Relaxed structures from a DFT study of the gas-phase ligand exchange TiCpCl3 + Al(CH3)3 → Ti(CH3)Cl3 + Al(CH3)2Cp

They can include metastable forms and fragments. Learned potentials proposed many of the starting structures.

The reactants' complex (1 Al, 8 C, 3 Cl, 14 H and 1 Ti atoms, singlet), relaxed in ωB97X-D3(BJ):
27
pbc="F F F"
Ti 0.06 1.322 -1.696
C -1.403 2.815 -0.685
H -2.364 3.011 -1.159
C -0.186 3.497 -0.962
H -0.058 4.304 -1.684
C 0.837 2.901 -0.186
H 1.891 3.17 -0.199
C 0.261 1.836 0.55
H 0.793 1.133 1.19
C -1.127 1.795 0.253
H -1.834 1.066 0.643
Cl -0.758 -0.779 -1.434
Cl 2.177 0.991 -2.156
Cl -0.83 1.889 -3.624
Al 0.111 -2.033 0.618
C -1.047 -1.245 2.009
H -2.096 -1.154 1.675
H -1.065 -1.937 2.872
H -0.732 -0.267 2.409
C -0.405 -3.799 -0.062
H 0.106 -4.05 -1.007
H -1.491 -3.881 -0.239
H -0.14 -4.589 0.664
C 2.017 -1.55 0.558
H 2.268 -0.51 0.823
H 2.569 -2.195 1.267
H 2.448 -1.742 -0.44

An intermediate (1 Al, 8 C, 3 Cl, 14 H and 1 Ti atoms, singlet), relaxed in ωB97X-D3(BJ):
27
pbc="F F F"
Ti -0.404 1.278 -1.52
C -0.567 -0.108 2.377
H -0.727 -0.992 2.999
C 0.645 0.197 1.68
H 1.639 -0.147 1.989
C 0.415 1.462 0.989
H 1.207 2.102 0.605
C -0.909 1.858 1.267
H -1.375 2.781 0.925
C -1.512 0.877 2.094
H -2.548 0.888 2.434
Cl -0.41 0.478 -3.562
Cl -2.397 2.265 -1.561
Cl 0.732 3.186 -1.7
Al 0.497 -0.851 -0.092
C 0.996 -2.724 0.095
H 2.019 -2.833 0.494
H 0.965 -3.261 -0.868
H 0.321 -3.254 0.789
C -1.394 -0.717 -0.797
H -1.791 -1.001 0.195
H -1.292 -1.619 -1.423
H -2.215 -0.146 -1.245
C 1.734 0.049 -1.412
H 1.892 -0.765 -2.135
H 1.929 0.982 -1.953
H 2.552 0.016 -0.663
